First-principles data

a-Si₃N₄ slab terminated by NH₂ (4.3 nm⁻²) and NH (4.3 nm⁻²), reaction Mo(CO)6 → MoC6O6(NH2)* (in which the surface's Si-N bond parts, with what it took from the surface in brackets) at a full inhibitor layer of benzenethiol (bound by PhSH + NH2* → C6H5S* + NH3; 3.4 per nm²), lateral cell area 1.16 nm², under 10 Pa of gas | transition-state theory on rev-vdW-DF2//r²SCAN+rVV10 (remark: not checked against measurements; its edge-sharing tetrahedra may be unusually reactive; one patch of a glass that a learned potential made; the slab has a lower form; with estimated vibrations) | log10 of the surface reaction rate constant relative to the adsorbed state, k in s⁻¹, T = 250 °C -16.3
OH-terminated amorphous SiO₂ (4.1 OH nm⁻²), reaction O-[C3H9Si]* + Ru(dmpd)2 → O-Ru(dmpd)* + [C3H9Si]dmpd (Ru(dmpd)2 = bis(2,4-dimethylpentadienyl)ruthenium) at a full inhibitor layer of (dimethylamino)trimethylsilane (bound by SiMe3(NMe2) + H* → SiC3H9* + C2H7N; 2.8 per nm²), less one molecule per cell,, lateral cell area 1.45 nm², under 10 Pa of gas | transition-state theory on ωB97M-V//r²SCAN+rVV10 (remark: not checked against measurements; from a constrained structure, not a true saddle; one patch of a glass that a learned potential made; the slab has a lower form; with estimated vibrations) | log10 of the surface reaction rate constant relative to the adsorbed state, k in s⁻¹, T = 250 °C -13.2